Computed values

orthorhombic manganese monophosphide; r²SCAN; E_form: -0.6 eV atom⁻¹ [experimental value: formation enthalpy = -113 kJ/mol]